DFT results

compound	space group	expt.	method	result
Pd2SbO6	P42/mnm	-	DFT (r2SCAN)	volume-specific absorption cross-section σ_abs/V of a small sphere in H₂O (400–700 nm) 11 μm²/μm³; volume-specific absorption cross-section σ_abs/V of a small sphere in H₂O (700–1350 nm) 13 μm²/μm³
lanthanum magnesium iridium phosphide La2MgIr3P4	P-4m2	-	DFT (r2SCAN)	450 nm reflectance 36 %; 550 nm reflectance 37 %; 633 nm reflectance 38 %; 650 nm reflectance 39 %
orthorhombic perovskite magnesium titanate	-	MgTiO3 (geikielite (hexagonal), R-3): refractive index 2.19 (mean index)	r2SCAN shifted to the HSE06 gap	long-wavelength limit of the optical refractive index n∞ 2.22; high-frequency dielectric constant 4.94; optical constant n at 589 nm 2.31; Δn(λ → ∞) 0.033; Δn at 589 nm 0.042; Abbe number 19
Zr-Mn-Fe compound Zr6MnFe	Amm2	-	DFT (r2SCAN)	μ_0M_s 0.24 T; spin polarization at the Fermi level -10 %
lanthanum cobalt tin antimonide La4CoSnSb	Cmcm	-	DFT (r2SCAN)	volume per atom 31.5 A^3/atom
Sr-Pd-Sn compound Sr4PdSn	C2/c	-	DFT (r2SCAN)	number of electrons in occupied 4d states per Pd atom 9.7; occupied Pd 4d band center relative to the Fermi level -2.80 eV; number of electrons in occupied 5s states per Sn atom 1.8; occupied Sn 5s band center relative to the Fermi level -6.96 eV; number of electrons in occupied 5p states per Sn atom 4.3; occupied Sn 5p band center relative to the Fermi level -1.43 eV
Mg-In compound MgIn5	P4/mmm	-	DFT (r2SCAN)	formation energy -0.04 eV atom⁻¹
cesium thallium bromide CsTl2Br8	C2/m	-	r2SCAN+rVV10	dNN(Tl–Br) 2.56 angstrom; dNN(Cs–Br) 3.71 angstrom